We ran PBE+D3(BJ) on substitutional P on the Te site (next to 2 Bi and 1 Sb) in BiSbSeTe2 (#6) (12.5% P) and found that its a-axis lattice constant is 7.258 Å, its cell length b is 4.181 Å, its unit-cell edge length c is 10.12 Å, its mean distance between the dopant and its 3 nearest neighbours is 2.694 Å and its change in average atomic volume is -3.740 %.
We ran DFT (r2SCAN) on the (110) surface of chalcopyrite MgSnAs2 (I-42d) (8.6 Å film) and found that its E_vac − E_CBM is 4.28 eV.
When Nb6SnPb (#200) is calculated with DFT (PBE), the mean atomic volume is 19.0 Å³ per atom.
We ran hybrid DFT (HSE06) on a (11-20)-oriented Cr2SbTe surface (#187) (6.0 Å film) and found that its theoretical electronic band gap is 0.00 eV.
We ran GFN1-xTB (tight binding) on neutral antisite N on the As sublattice (site 1 of 3) in B2NAs (#6) (24-atom cell) (remark: doubtful: this method may have relaxed the cell to another structure than the given one) and found that its N(E) within ~0.4 eV of EF is 0.185 states/eV per atom.
We ran DFT (PBE) on a (1 0 0)-oriented Au4N3F3 surface (#5) (17.9 Å film) and found that its γ_surf is 0.13 J m⁻².
When an ultrathin sheet of Cd2In2O5 (#164) (2 layers) is calculated with PBE+D3(BJ), the valence band maximum below the vacuum level is 7.64 eV.
When BaPbS2 (#14) is calculated with DFT (LDA), the theoretical electronic band gap is 1.24 eV.
When Mg2Cd2ZnHg3Te8 (#8) is calculated with PET-MAD-S 1.6 (machine-learned potential), the G_VRH is 13.58 GPa, the modulus of elasticity (Hill average) is 36.53 GPa, the maximum phonon frequency at Γ (simulation cell) is 260.4 cm⁻¹, the energy relative to the composition-weighted average of MgCdHg2Te4 and MgCdZn2Te4 in their Pmm2 forms is 1.272 meV atom⁻¹, the Hill-averaged Poisson ratio is 0.345 and the aggregate compressional wave velocity VP is 3.094 km/s.
When CuSi2P3 (P3m1) is calculated with DFT (PBE), the a-axis lattice constant is 3.752 Å, the unit-cell edge length c is 9.082 Å, the theoretical density is 3.189 g/cm^3, the average distance from each atom to its closest neighbor is 2.248 Å and the minimum atomic pair distance r_min is 2.178 Å.
We ran DFT (PBE) on a neutral Si vacancy defect (next to 1 Ge, 1 Mo, 4 Si and 4 W) in W2MoGeSi5 (#8) (27-atom cell) and found that its mean outward relaxation of the nearest neighbours around the defect is -0.007 Å and its max. displacement of host atoms is 0.136 Å.
When a (1 0 0)-oriented Cs2Se3 surface (#36) (4.1 Å film) is calculated with DFT (PBEsol) (remark: doubtful: it includes the strain energy of another functional's geometry), the γ_surf is 0.22 J m⁻².